Q: What does DFT-PBEsol give for the (11-20) surface of NaSmTe2 (R-3m) (4.5 Å film)?
A: The density of states within about 0.2 eV of the Fermi energy is 2.276 states/eV per atom, the spin polarisation of the electronic states near the Fermi level is 95.86 % and the largest atomic spin magnetic moment is 5.450 μ_B.

Q: What does r2SCAN+SOC give for the (001) surface of Hf6CuZn5 (Immm) (6.9 Å film)?
A: The density of states within about 0.2 eV of the Fermi energy is 0.980 states/eV per atom.

Task: estimate the DFT (r2SCAN) result for the (100) surface of LaYBi (P4/nmm) (9.2 Å film).
Answer: density of states within about 0.2 eV of the Fermi energy 1.243 states/eV per atom

Q: What does DFT (r2SCAN) give for a slab model of the (100) surface of Ta2NbAl2 (about 14 Å thick (on the ordered crystal's own axes))?
A: The density of states within about 0.2 eV of the Fermi energy is 0.577 states/eV per atom.

Task: estimate the hybrid DFT (HSE06) result for the (11-20) surface of ZrNb2WN4 (P3m1) (7.4 Å film).
Answer: density of states within about 0.2 eV of the Fermi energy 0.233 states/eV per atom

Task: estimate the WC result for the (110) surface of Sr4AuGa (P4/mmm) (8.2 Å film) (remark: doubtful).
Answer: density of states within about 0.2 eV of the Fermi energy 0.983 states/eV per atom

Q: What does HSE12 give for CaRu2As2 (I4/mmm)?
A: The density of states within about 0.2 eV of the Fermi energy is 0.188 states/eV per atom.

Task: estimate the DFT-PBEsol result for the (110) surface of TiNbCN (I4_1md) (7.7 Å film).
Answer: density of states within about 0.2 eV of the Fermi energy 0.441 states/eV per atom

Task: estimate the r2SCAN+SOC result for the (100) surface of Zr2PtSi2Ge (Pmn2_1) (6.0 Å film).
Answer: density of states within about 0.2 eV of the Fermi energy 0.526 states/eV per atom

Q: What does DFT-PBEsol give for MgY2 (P4/mmm)?
A: The density of states within about 0.2 eV of the Fermi energy is 1.334 states/eV per atom.

Q: What does hybrid DFT (HSE06) give for the (001) surface of Y3Au4Ga2 (C2/m) (7.7 Å film)?
A: The density of states within about 0.2 eV of the Fermi energy is 0.560 states/eV per atom.

Q: What does r2SCAN+SOC give for the (10-10) surface of La3AgAl3Ge2 (P-62m) (18.9 Å film)?
A: The density of states within about 0.2 eV of the Fermi energy is 0.434 states/eV per atom.

Q: What does TM give for the (10-11) surface of Pd3S2 (R32) (8.7 Å film)?
A: The density of states within about 0.2 eV of the Fermi energy is 0.459 states/eV per atom.

Q: What does r2SCAN+D3(BJ)-ATM give for the (001) surface of Ag6Al (C2/m) (6.3 Å film)?
A: The density of states within about 0.2 eV of the Fermi energy is 0.279 states/eV per atom.

Task: estimate the DFT (r2SCAN) result for FeIr2Pd (R3m).
Answer: density of states within about 0.2 eV of the Fermi energy 1.124 states/eV per atom, mean carrier speed at the Fermi energy 3.259 10⁵ m/s, spin polarisation of the electronic states near the Fermi level 14.14 % and largest atomic spin magnetic moment 2.984 μ_B

Task: estimate the DFT-PBEsol result for the (110) surface of ScNi2Al (Fm-3m) (4.2 Å film) (remark: doubtful).
Answer: density of states within about 0.2 eV of the Fermi energy 0.640 states/eV per atom